According to r2SCAN, tetragonal Ag4 Cu1 Mg3 [I4/mmm] has a reflection dip wavelength λ_dip of 520 nm and a reflectivity at the dip of 57 %.
According to r²SCAN+U, tetragonal Br1 Ce2 I1 O2 [P4mm] has a valence-band hole effective mass within the ab plane of 9.4 mₑ.
At the r2SCAN level, cubic Cu1 In1 Mn4 Se8 [F-43m] shows a partial DOS of Cu 3d states at EF per eV and Cu atom of 0.30, a partial DOS of In 5s states at EF per eV and In atom of 0.014, a partial DOS of In 5p states at EF per eV and In atom of 0.039, a partial DOS of Mn 3d states at EF per eV and Mn atom of 0.31 and a partial DOS of Se 4p states at EF per eV and Se atom of 0.44.
According to r2SCAN, hexagonal Ca10 F2 O24 S3 Si3 [P-6] has a CBM effective mass of 0.55 mₑ.
According to r2SCAN, HfNiPd [Amm2] has an average Bader charge of Hf of 1.65 e, an average Bader charge of Ni of -0.63 e and an average Bader charge of Pd of -1.02 e.
At the r2SCAN level, monoclinic As1 C2 S3 Y6 [C2/m] shows a centre of gravity of the occupied As 4p states with respect to the Fermi energy of -2.96 eV, a number of electrons in occupied 3p states per S atom of 4.7 and a centre of gravity of the occupied S 3p states with respect to the Fermi energy of -4.63 eV.
At the r2SCAN level, Cs2AgScF6 [Fm-3m] shows a shortest Sc–F bond length of 2.02 Å, a shortest Ag–F bond length of 2.46 Å and a shortest Cs–F bond length of 3.18 Å.
According to r2SCAN, Na2Cd2F7 [Cmmm] has a shortest Cd–F bond length of 2.16 Å and a shortest Na–F bond length of 2.21 Å.
At the r²SCAN+rVV10 level, monoclinic Ir1 S6 Sb3 [P21/m] shows an average volume per atom of 22.6 Å3/atom.
According to r²SCAN+U, Ca3PuTi4O12 [Pm] has a magnetic moment at the Pu site of 4.41 Bohr magnetons.
At the r2SCAN level, hexagonal Cu2 Li1 Sn1 [P63/mmc] shows a R at λ = 450 nm of 44 %, a R at λ = 550 nm of 34 %, a R at λ = 633 nm of 40 % and a R at λ = 650 nm of 42 %.
According to r2SCAN, orthorhombic Ag1 Mg1 S4 U1 [Imma] has a me* (DOS) of 4.6 mₑ, an effective conduction band density of states (300 K) of 2.5e+20 cm^-3, an energy offset of the next same-spin conduction band of 0.02 eV, a hole effective mass of 2.5 mₑ, a hole density-of-states effective mass of 4.4 mₑ and an effective density of states in the valence band at 300 K of 2.3e+20 cm^-3.
At the r²SCAN+rVV10 level, BaZr3Se6 [P21/m] shows a mean atoms-in-molecules (AIM) basin volume for Ba of 25.8 Å^3, a mean atoms-in-molecules (AIM) basin volume for Zr of 14.2 Å^3 and a mean atoms-in-molecules (AIM) basin volume for Se of 31.2 Å^3.
At the r2SCAN level, Mo2P3 [C2/m] shows a L* value of 72, a CIE a* of 2, a colour coordinate b* of 1 and a chroma C* of 3.
According to r2SCAN, orthorhombic Ag4 Sn4 Sr3 [Immm] has a reflection dip wavelength λ_dip of 400 nm and a reflectivity at the dip of 36 %.
At the HSE06 level, Li6Zn3(BO3)4 [P-1] shows a computed minimum vertical gap between the valence and conduction bands of 5.92 eV and a computed energy gap including spin-orbit interaction of 5.61 eV.